Computed values

With DFT (PBEsol), we obtain for Si substituting for P (site 2 of 3) in GaAl5P6 (P31m) (1 in 18) an energy of substitution of 2.66 eV. With PET-OMat-S (machine-learned potential), we obtain for the (110) tetragonal Y2PtIn surface (P4/mmm, No. 123) (10.0 Å film) a γ_surf of 0.88 J/m^2. Calculations on sulfur replacing selenium (5-fold site) in triclinic BaBiSe3 (P-1, No. 2) (1 in 18) with HSE06 hybrid DFT yield an energy of substitution of -0.03 eV. Calculations on orthorhombic WRuO4 (Cmmm, No. 65) with DFT (PBEsol) yield a volume of 10.7 Å3/atom.